First-principles data

Task: estimate the r2SCAN+rVV10 result for Pb₆S₅ (space group C2/m).
Answer: permittivity at 633 nm (ε1) 11 and permittivity at 633 nm (ε2) 7.4

Q: What does r2SCAN give for AlIrZr₂ (space group P2₁/m)?
A: The permittivity at 633 nm (ε1) is 2.7 and the permittivity at 633 nm (ε2) is 20.

Task: estimate the r2SCAN result for ZrNiZn2 (space group Cmcm).
Answer: permittivity at 633 nm (ε1) -0.72 and permittivity at 633 nm (ε2) 23

Q: What does r2SCAN give for Mg6Cu6Zn (space group P6/mmm)?
A: The permittivity at 633 nm (ε1) is -24 and the permittivity at 633 nm (ε2) is 17.

Q: What does r2SCAN give for RuCuZnAl (space group Pmmm)?
A: The permittivity at 633 nm (ε1) is -1.4 and the permittivity at 633 nm (ε2) is 11.

Task: estimate the r2SCAN result for Pd₂BaAs₂ (space group I4/mmm).
Answer: permittivity at 633 nm (ε1) -0.33 and permittivity at 633 nm (ε2) 10

Q: What does r2SCAN give for Ga₃AuPd₄Ca₂ (space group P-4m2)?
A: The permittivity at 633 nm (ε1) is -12 and the permittivity at 633 nm (ε2) is 14.

Q: What does r2SCAN give for AlCr₂ (space group P-3m1)?
A: The permittivity at 633 nm (ε1) is 11 and the permittivity at 633 nm (ε2) is 29.